Crystal, Symmetry, System, Method, Remark, Surface energy σ [J m-2]
Cs2TiS3, Cmcm, (201) surface, DFT (r2SCAN), -, 0.20
MgZr2O5, Cmcm, (110) surface, DFT (r2SCAN), -, 0.94
(211) Mn7Fe surface, #225, -, DFT (r2SCAN), -, 2.01
švenekite (calcium dihydrogen arsenate), -, (010) surface, DFT (r2SCAN), may be polar, 0.44